pentahydroborite (CaB2O(OH)6·2H2O); r²SCAN+rVV10; in-plane electron effective mass: 0.56 m₀; electron effective mass mn* (density of states): 0.56 m₀; Nc at room temperature: 1e+19 cm⁻³; CB1–CB2 separation: 1.90 eV; hole effective mass mp*: 16 m₀; in-plane hole effective mass: 13 m₀